Task: estimate the PBEsol result for Hf3Si3N8 [P-6].
Answer: theoretical band-gap energy 2.28 eV

Task: estimate the MACE-MPA-0 (machine-learned potential) result for ordered Ga₀.₇₅Al₀.₂₅P₀.₁₂₅As₀.₈₇₅ [P3m1] (remark: without LO-TO splitting).
Answer: highest Γ-point phonon frequency 392 cm⁻¹